DFT results

r2SCAN-D4/SMD//B3LYP-D4 run on wet-etch step in which aqueous OH⁻ breaks the Ge-H bond of SiGe (modeled as the cluster GeH(SiH3)2-H), 3 more waters included explicitly, 1 mol dm⁻³ etchant, proceeds directly with no adduct (remark: this method missed its lab check) finished: G(reactant complex) − G(separated reactants) at 25 °C = 33.7 kJ/mol, transition-state Gibbs energy with respect to the separated reactants at 25 °C (Ge-O bond forming, Ge-H bond breaking, hydrogen transfer) = 113.2 kJ/mol, Gibbs energy ΔG of the post-reactive complex relative to the reactants at infinite separation (25 °C) = 16.3 kJ/mol
DLPNO-CCSD(T)/CBS//B3LYP-D4 plus ωB97M-V/SMD solvation run on aqueous cleavage of the Si-Cl bond of Si(OSiH3)2(OH)-Cl (a cluster model of SiO2 with leftover Cl) by F⁻, 3 extra explicit H2O, [etchant] = 1 M, associative pathway (remark: this method missed its lab check) finished: G(reactant complex) − G(separated reactants) at 25 °C = 25.6 kJ/mol, ΔG_TS1 relative to the sum of the isolated reactants (Si–F bond making, T = 25 °C) = 32.2 kJ/mol, G(adduct intermediate) − G(separated reactants) at 25 °C = -10.3 kJ/mol, ΔG(isolated reactants → transition state 2) for cleavage of the Si–Cl bond at 25 °C = -3.6 kJ/mol, Gibbs energy ΔG of the post-reactive complex relative to the reactants at infinite separation (25 °C) = -51.1 kJ/mol
r2SCAN-D4/SMD//B3LYP-D4 run on aqueous-phase H2O2 oxidation of the Si-Si bond in a Si(GeH3)(SiH3)(OH)-SiH3 cluster representing SiGe, stepwise oxidation mechanism, 3 additional explicit waters, etchant concentration 1 mol/L (remark: this method missed its lab check) finished: G(reactant complex) − G(separated reactants) at 25 °C = 14.7 kJ/mol, G(adduct intermediate) − G(separated reactants) at 25 °C = 60.3 kJ/mol, ΔG‡ of TS2 measured from the separated reactants at 25 °C (Si–O formation with Si–Si and O–O scission and 2 H transfers) = 61.6 kJ/mol, Gibbs energy ΔG of the post-reactive complex relative to the reactants at infinite separation (25 °C) = -492.3 kJ/mol
ωB97M-V/C-PCM//B3LYP-D4 run on aqueous cleavage of the Si-B bond of Si(OH)3-BH3⁻ (a cluster model of boron-doped silicon) by water, model with 3 extra explicit waters, reacting directly in pure water without forming an adduct (remark: this method missed its lab check) finished: G(reactant complex) − G(separated reactants) at 25 °C = 8.3 kJ/mol, Gibbs energy of the first transition state relative to the separated reactants (2 H transfers, 25 °C) = 137.2 kJ/mol, free energy at 25 °C of the 1st intermediate, before bond scission, taking the separated reactants as zero = 61.6 kJ/mol, ΔG(TS2, 2 H transfers) vs. separated reactants at 25 °C = 62.7 kJ/mol, Gibbs energy of the second intermediate relative to the separated reactants (with the bond whole, 25 °C) = 25.9 kJ/mol, Gibbs energy of the third transition state relative to the separated reactants (Si-O forms, Si-B breaks and 3 H transfers, 25 °C) = 60.4 kJ/mol
r2SCAN-D4/SMD//B3LYP-D4 run on wet-etch step in which aqueous OH⁻ breaks the Si-H bond of SiGe (modeled as the cluster SiH2(GeH3)-H), 3 extra explicit H2O, [etchant] = 1 M, associative pathway (remark: this method missed its lab check) finished: G(reactant complex) − G(separated reactants) at 25 °C = 29.0 kJ/mol, ΔG_TS1 relative to the sum of the isolated reactants (Si–O bond making, T = 25 °C) = 51.5 kJ/mol, ΔG of the first intermediate (adduct) vs. separated reactants at 25 °C = 23.9 kJ/mol, ΔG(isolated reactants → transition state 2) for cleavage of the Si–H bond at 25 °C = 63.5 kJ/mol, ΔG of the second intermediate vs. separated reactants (bond broken, new group bound to the center, 25 °C) = 44.9 kJ/mol, Gibbs energy ΔG of the post-reactive complex relative to the reactants at infinite separation (25 °C) = -64.3 kJ/mol
PBE0-D3(BJ)/SMD//B3LYP-D4 run on wet-etch step in which HF in water breaks the Si-C bond of the SiC or SiCO model cluster Si(CH2SiH3)(OH)2-CH2SiH3, 3 extra explicit H2O, [etchant] = 1 M, dissociative mechanism (remark: this method missed its lab check) finished: G(reactant complex) − G(separated reactants) at 25 °C = 16.3 kJ/mol, Gibbs energy of the first transition state relative to the separated reactants (Si-C breaks and H transfer, 25 °C) = 143.3 kJ/mol, Gibbs energy of the first intermediate relative to the separated reactants (with the bond broken and nothing in its place, 25 °C) = 105.2 kJ/mol, ΔG(TS2, 2 H transfers) vs. separated reactants at 25 °C = 120.2 kJ/mol, second-intermediate free energy ΔG measured from the separate reactants at 25 °C (bond ruptured, nothing bound in its place) = 120.3 kJ/mol, Gibbs energy ΔG of the post-reactive complex relative to the reactants at infinite separation (25 °C) = -77.9 kJ/mol
ωB97M-V/C-PCM//B3LYP-D4 run on the aqueous cleavage of the Si-O bond of Si(OSiH3)(OH)2-OSiH3 (a cluster model of SiO2) by H3PO4 with H3O⁺, 3 further explicit waters, etchant at 1 mol/L, its parts already together, associative path (remark: this method missed its lab check) finished: G(reactant complex) − G(separated reactants) at 25 °C = 20.8 kJ/mol, ΔG_TS1 relative to the sum of the isolated reactants (Si–O bond making, T = 25 °C) = 57.4 kJ/mol, ΔG of the first intermediate (adduct) vs. separated reactants at 25 °C = 46.1 kJ/mol, Gibbs free energy change from the isolated reactants to the second transition state (hydrogen transfer) at 25 °C = 68.2 kJ/mol, ΔG of the second intermediate vs. separated reactants (adduct, 25 °C) = 63.3 kJ/mol, Gibbs energy ΔG of the post-reactive complex relative to the reactants at infinite separation (25 °C) = 37.6 kJ/mol
DLPNO-CCSD(T)/CBS//B3LYP-D4 plus ωB97M-V/SMD solvation run on aqueous cleavage of the Ga-O bond of [Ga(H2O)5-OH2]³⁺ by water, model with 3 extra explicit waters, water-for-water substitution in pure water (remark: this method missed its lab check; continuum solvation is poor at so high a charge) finished: G(reactant complex) − G(separated reactants) at 25 °C = -37.6 kJ/mol, ΔG‡ (Ga–O cleavage, 25 °C, vs. separated reactants) = 11.6 kJ/mol, Gibbs energy ΔG of the post-reactive complex relative to the reactants at infinite separation (25 °C) = -33.0 kJ/mol